Computed values

Calculations on LiIn3As2S2 (P-4m2) with PBEsol yield a softest optical mode frequency at q = 0 (negative if unstable) of 42.31 1/cm.